{"formula": "C4H2Cl2N4O3", "sg": "No. 14", "xc": "r²SCAN+rVV10", "electron density of states mass [m_e]": 15, "effective density of conduction states at 300 K [per cm³]": 1.4e+21, "distance to the next conduction band [eV]": 0.00, "hole mass [m_e]": 15, "hole density of states mass [m_e]": 12, "effective density of valence states at 300 K [per cm³]": 1e+21}
{"formula": "Cs2PdClF3", "sg": "No. 38", "xc": "r2SCAN", "electron density of states mass [m_e]": 6.2, "effective density of conduction states at 300 K [per cm³]": 3.9e+20, "distance to the next conduction band [eV]": 2.94, "hole mass [m_e]": 3.4, "hole density of states mass [m_e]": 11, "effective density of valence states at 300 K [per cm³]": 9.2e+20}
{"formula": "Ba5Sb3O", "sg": "I4/mcm", "xc": "r²SCAN+rVV10", "electron density of states mass [m_e]": 4.9, "effective density of conduction states at 300 K [per cm³]": 2.7e+20, "distance to the next conduction band of its spin [eV]": 0.00, "hole mass [m_e]": 1.2, "hole density of states mass [m_e]": 2.6, "effective density of valence states at 300 K [per cm³]": 1.1e+20}
{"formula": "Na4Tb3ScS8", "sg": "No. 166", "xc": "r2SCAN", "electron density of states mass [m_e]": 0.76, "effective density of conduction states at 300 K [per cm³]": 1.7e+19, "distance to the next conduction band [eV]": 0.06, "hole mass [m_e]": 0.93, "hole density of states mass [m_e]": 1.9, "effective density of valence states at 300 K [per cm³]": 6.4e+19}
{"formula": "NaCeP2Se6", "sg": "No. 14", "xc": "r²SCAN+rVV10", "electron density of states mass [m_e]": 19, "effective density of conduction states at 300 K [per cm³]": 2e+21, "distance to the next conduction band of its spin [eV]": 0.00, "distance to the conduction bottom of the other spin [eV]": 0.58, "hole density of states mass [m_e]": 20, "effective density of valence states at 300 K [per cm³]": 2.3e+21}
{"formula": "Li2ThS3", "sg": "No. 12", "xc": "r2SCAN", "electron density of states mass [m_e]": 1.1, "effective density of conduction states at 300 K [per cm³]": 3.1e+19, "distance to the next conduction band [eV]": 0.33, "hole mass [m_e]": 1.3, "hole density of states mass [m_e]": 2.7, "effective density of valence states at 300 K [per cm³]": 1.1e+20}
{"formula": "K2Tl2PtO6", "sg": "No. 12", "xc": "r2SCAN", "electron density of states mass [m_e]": 0.64, "effective density of conduction states at 300 K [per cm³]": 1.3e+19, "distance to the next conduction band [eV]": 1.79, "hole mass [m_e]": 2.7, "hole density of states mass [m_e]": 4.8, "effective density of valence states at 300 K [per cm³]": 2.6e+20}
{"formula": "BaLaAgTeSe2", "sg": "Cmcm", "xc": "r²SCAN+rVV10", "electron density of states mass [m_e]": 1.1, "effective density of conduction states at 300 K [per cm³]": 2.9e+19, "distance to the next conduction band [eV]": 0.18, "hole mass [m_e]": 0.63, "hole density of states mass [m_e]": 0.84, "effective density of valence states at 300 K [per cm³]": 1.9e+19}
{"formula": "RbK2CdF5", "sg": "Immm", "xc": "r2SCAN", "electron density of states mass [m_e]": 0.55, "effective density of conduction states at 300 K [per cm³]": 1e+19, "distance to the next conduction band [eV]": 2.65, "hole mass [m_e]": 1.9, "hole density of states mass [m_e]": 7.1, "effective density of valence states at 300 K [per cm³]": 4.7e+20}
{"formula": "Sr2NdPaS6", "sg": "No. 14", "xc": "r²SCAN+rVV10", "electron density of states mass [m_e]": 17, "effective density of conduction states at 300 K [per cm³]": 1.8e+21, "distance to the next conduction band [eV]": 0.00, "hole mass [m_e]": 1.7, "hole density of states mass [m_e]": 4.7, "effective density of valence states at 300 K [per cm³]": 2.5e+20}
{"formula": "C4H6N4O", "sg": "No. 14", "xc": "r²SCAN+rVV10", "electron density of states mass [m_e]": 13, "effective density of conduction states at 300 K [per cm³]": 1.2e+21, "distance to the next conduction band [eV]": 0.00, "hole mass [m_e]": 8.4, "hole density of states mass [m_e]": 7.6, "effective density of valence states at 300 K [per cm³]": 5.2e+20}
{"formula": "TiNb3O2Cl7", "sg": "No. 15", "xc": "r²SCAN+U", "electron density of states mass [m_e]": 3.1, "effective density of conduction states at 300 K [per cm³]": 1.4e+20, "distance to the next conduction band of its spin [eV]": 0.00, "distance to the conduction bottom of the other spin [eV]": 0.12, "hole mass [m_e]": 4.1, "hole density of states mass [m_e]": 2.8}